Computed values

| formula | symmetry | system | functional | result |
|---|---|---|---|---|
| ZrTiS₂Se₂ | No. 10 | two-dimensional crystal, 2 ML | LDA | D(E) averaged from about 0.2 eV below to about 0.2 eV above EF 0.123 states/eV per atom |
| Ta₃B₂ | No. 127 | Cd dopant on a Ta site (6-fold site), 1-in-24 replacement | r²SCAN | unit cell dimension a 6.186 Å; c lattice constant 3.308 Å; ⟨d⟩ from the doped site to its 6 NNs 2.555 Å; relative change in volume per atom 0.772 % |